Computed values

Task: estimate the r²SCAN+D3(BJ)-ATM result for the (110) surface of KSrRhH6 (F-43m) (8.1 Å film).
Answer: IP 5.2 eV

Q: What does r2SCAN give for Fe_S[0] in RbFeS2O8 (P-3) (36 atoms/cell) (remark: not the ground state)?
A: The total magnetic moment per cell is 17 μ_B and the maximum spin magnetic moment on a single atom is 4.061 μ_B.